First-principles data

A Zn atom (neighbours O at 1.80, 1.89 and 2.10 Å; nearest metal Ga at 2.63 Å; 2.49 Å from the defect) at an O vacancy (charge +2; the missing O was bonded to 2 Ga and 2 Zn; nearest metals Zn at 1.8 Å, Zn at 2.5 Å, Ga at 2.5 Å, Ga at 2.6 Å and Zn at 3.5 Å) in underdense amorphous InGaZnO4 of density 5.24 g/cm³ was studied in LAK on r2SCAN geometries (remark: such values missed their lab check; a learned potential made the glass; includes a lasting rearrangement of the glass; the sign means little, as η is near 1), where its quadrupole coupling C_Q of ⁶⁷Zn equals -47.9 MHz and its field-gradient asymmetry η equals 0.92.